Simulation summary

the gas-phase reaction S(NMe2) → S + NMe2 was studied in a collision-limit estimate on CCSD(T)//PBE0-D3(BJ) (remark: not checked against measurements), where its log10 of an upper bound on the high-pressure rate constant in s⁻¹ (200 °C) equals -16.6, its log10 of an upper bound on the high-pressure rate constant in s⁻¹ (300 °C) equals -10.8 and its log10 of an upper bound on the high-pressure rate constant in s⁻¹ (400 °C) equals -6.6. Within a collision-limit estimate on ωB97M(2)//PBE0-D3(BJ), the gas-phase reaction Hf(OMe)3(SMe) → Hf(OMe)3 + SMe (remark: not checked against measurements) is found to have a log10 of an upper bound on the high-pressure rate constant in s⁻¹ (200 °C) of -20.8, a log10 of an upper bound on the high-pressure rate constant in s⁻¹ (300 °C) of -13.6 and a log10 of an upper bound on the high-pressure rate constant in s⁻¹ (400 °C) of -8.5. Within a collision-limit estimate on ωB97M(2)//PBE0-D3(BJ), the gas-phase reaction MgEt2 → MgEt + Et (remark: not checked against measurements) is found to have a log10 of an upper bound on the high-pressure rate constant in s⁻¹ (200 °C) of -6.6, a log10 of an upper bound on the high-pressure rate constant in s⁻¹ (300 °C) of -2.1 and a log10 of an upper bound on the high-pressure rate constant in s⁻¹ (400 °C) of 1.1. Within a collision-limit estimate on CCSD(T)//PBE0-D3(BJ), the gas-phase reaction [GaH2(NEtMe)]2 → 2 GaH2(NEtMe) (remark: not checked against measurements) is found to have a log10 of an upper bound on the high-pressure rate constant in s⁻¹ (200 °C) of -0.9, a log10 of an upper bound on the high-pressure rate constant in s⁻¹ (300 °C) of 2.9 and a log10 of an upper bound on the high-pressure rate constant in s⁻¹ (400 °C) of 5.5.